Within GGA-PBEsol, Mg₄Al₄Si₃ (space group Immm) is found to have a formation energy of 0.1 eV/atom.
Within r²SCAN, SrClF (space group P6̄2m) is found to have a formation energy of -3.5 eV/atom.
KZn(SO₄)Cl (space group P2₁) was studied in r²SCAN, where its formation energy equals -1.8 eV/atom.
Pt₂CuAg (space group R3̄m) was studied in r²SCAN, where its formation energy equals -0.1 eV/atom.
As measured, SnS2 (P-3m1) has a formation enthalpy of -153.5 kJ/mol (298 K). 2H-SnS2 (space group P-3m1) was studied in r²SCAN, where its formation energy equals -0.5 eV/atom.
CsRb₂Au₅Zn₂ (space group Amm2) was studied in r²SCAN, where its formation energy equals -0.3 eV/atom.
Within r2SCAN+rVV10, Tl₃HgBr₄ (space group P4/mmm) is found to have a formation energy of -0.8 eV/atom.
Mg₂WMo₂O₈ (space group Cmc2₁) was studied in r²SCAN, where its formation energy equals -2.4 eV/atom.
orthorhombic Ho₂TiO₅ was studied in r²SCAN, where its formation energy equals -3.8 eV/atom.
Within r²SCAN, ThZrN2S (space group P3m1) is found to have a formation energy of -2.0 eV/atom.
Be7NbO9F (space group P21) (no spin) was studied in r²SCAN, where its formation energy equals -3.0 eV/atom.
Within r²SCAN, Zr₂PdSb₃ (space group P4̄m2) is found to have a formation energy of -0.7 eV/atom.
BaMoOsP₂ (space group I4̄m2) was studied in BEEF-vdW, where its formation energy equals -0.6 eV/atom.
Within GGA-PBEsol, TcPtB (space group R3̄m) is found to have a formation energy of -0.3 eV/atom.
Li₃Pt₂Sb₂ (space group P4̄m2) was studied in r²SCAN, where its formation energy equals -0.7 eV/atom.
Within HSE, Cs2AcIO6 (space group Fm-3m) is found to have a formation energy of -1.6 eV/atom.
Li₃Ge₄Br₁₁ (space group C2) was studied in r2SCAN+D4, where its formation energy equals -0.9 eV/atom.
Pd₂HgTl (space group Fm3̄m) was studied in r²SCAN, where its formation energy equals -0.2 eV/atom.
Pd₂AgH₂ (space group P3̄m1) was studied in r²SCAN, where its formation energy equals -0.1 eV/atom.
Within r²SCAN, Zr₂Nb₅Zn (space group P4/mmm) is found to have a formation energy of -0.1 eV/atom.
BaAg₂GaAs (space group I4mm) was studied in LDA, where its formation energy equals -0.5 eV/atom.
Within GGA-PBEsol, Zr₃N (space group P6₃/mmc) is found to have a formation energy of -1.0 eV/atom.
La3Sn (space group Pm-3n) was studied in r2SCAN+rVV10, where its formation energy equals -0.5 eV/atom.
PbBeB₂O₅ (space group P2₁/c) was studied in r²SCAN, where its formation energy equals -2.4 eV/atom.
Within r²SCAN, CaPtSn (space group F-43m) is found to have a formation energy of -0.8 eV/atom.
Within r2SCAN+rVV10, KNa₂TaS₄ (space group P4̄2₁c) is found to have a formation energy of -1.4 eV/atom.
Within r²SCAN, Li5Au5Zn6Al4 (space group I4) is found to have a formation energy of -0.4 eV/atom.
MgZn₅O₆ (space group P3m1) was studied in r²SCAN, where its formation energy equals -1.8 eV/atom.
Within r²SCAN, Li₄CaN₂ (space group I4₁/amd) is found to have a formation energy of -0.6 eV/atom.
Within r2SCAN+rVV10, RbKPdTe2 (space group Pmmn) is found to have a formation energy of -0.9 eV/atom.
Within r2SCAN+U, LiNi₃O₄ (space group Cmmm) is found to have a formation energy of -1.4 eV/atom.
Within r²SCAN, RbReSiN₄ (space group P6₃) is found to have a formation energy of -0.6 eV/atom.